DFT results

KZn(CO3)F (space group P-6c2), anion: F by r²SCAN+rVV10 → energy of hydrolysis to HF 0.36 eV per H₂O